Computed values

At the r²SCAN level, tetragonal AgZn2AlSe4 (I-42m, #121) shows a highest linear electro-optical (Pockels) coefficient of 2.83 pm/V, a largest product of the cubed refractive index and the Pockels coefficient of 45.2 pm/V and a largest n³r divided by the dielectric constant along the field of 4.91 pm/V.
At the r2SCAN and r2SCAN+rVV10 level, tetragonal Cd4BeTe5 (I-4, #82) shows a highest linear electro-optical (Pockels) coefficient of 5.05 pm/V, a largest product of the cubed refractive index and the Pockels coefficient of 103 pm/V and a largest n³r divided by the dielectric constant along the field of 9.94 pm/V.
At the r²SCAN level, Mg3Ga2S6 (R3) shows a highest linear electro-optical (Pockels) coefficient of 2.41 pm/V, a largest product of the cubed refractive index and the Pockels coefficient of 22.2 pm/V and a largest n³r divided by the dielectric constant along the field of 3.01 pm/V.
According to r²SCAN, chalcopyrite GaAlAs2 (I-42d) has a highest linear electro-optical (Pockels) coefficient of 1.89 pm/V, a largest product of the cubed refractive index and the Pockels coefficient of 56.8 pm/V and a largest n³r divided by the dielectric constant along the field of 4.87 pm/V.
At the r2SCAN and r2SCAN+rVV10 level, hexagonal Ba3Sb2P (P-62m, #189) shows a highest linear electro-optical (Pockels) coefficient of 1.75 pm/V, a largest product of the cubed refractive index and the Pockels coefficient of 30.4 pm/V and a largest n³r divided by the dielectric constant along the field of 2.90 pm/V.
At the r2SCAN and r2SCAN+rVV10 level, triclinic BaGa2SiSe6 (P1, #1) shows a highest linear electro-optical (Pockels) coefficient of 4.78 pm/V, a largest product of the cubed refractive index and the Pockels coefficient of 73.2 pm/V and a largest n³r divided by the dielectric constant along the field of 6.15 pm/V.
According to r2SCAN and r2SCAN+rVV10, CaAgSb (P63mc) has a highest linear electro-optical (Pockels) coefficient of 5.06 pm/V, a largest product of the cubed refractive index and the Pockels coefficient of 259 pm/V and a largest n³r divided by the dielectric constant along the field of 11.3 pm/V.
At the r²SCAN level, tetragonal SiO2 (I-42d, #122) shows a highest linear electro-optical (Pockels) coefficient of 0.58 pm/V, a largest product of the cubed refractive index and the Pockels coefficient of 1.83 pm/V and a largest n³r divided by the dielectric constant along the field of 0.49 pm/V.
At the r2SCAN and r2SCAN+rVV10 level, SrCaAuSb (F-43m) shows a highest linear electro-optical (Pockels) coefficient of 1.28 pm/V, a largest product of the cubed refractive index and the Pockels coefficient of 144 pm/V, a largest n³r divided by the dielectric constant along the field of 4.03 pm/V and a refractive index of 4.818.
According to r²SCAN, rhombohedral Ca2YBiO6 (R3, #146) has a highest linear electro-optical (Pockels) coefficient of 3.45 pm/V, a largest product of the cubed refractive index and the Pockels coefficient of 29.5 pm/V and a largest n³r divided by the dielectric constant along the field of 2.19 pm/V.
At the r²SCAN level, tetragonal AgGaAl4S8 (P-42m, #111) shows a highest linear electro-optical (Pockels) coefficient of 1.52 pm/V, a largest product of the cubed refractive index and the Pockels coefficient of 16.3 pm/V and a largest n³r divided by the dielectric constant along the field of 2.20 pm/V.
According to r2SCAN and r2SCAN+rVV10, InAlSeS2 (Cmc21) has a highest linear electro-optical (Pockels) coefficient of 2.40 pm/V, a largest product of the cubed refractive index and the Pockels coefficient of 28.5 pm/V and a largest n³r divided by the dielectric constant along the field of 2.35 pm/V.